First-principles data

Calculations on NdSmBr3 in C2/m with r2SCAN+rVV10 yield a me* of 1.60 mₑ.
Calculations on C24H35I2NO5 in P1 with r2SCAN+rVV10 yield a me* of 11.00 mₑ.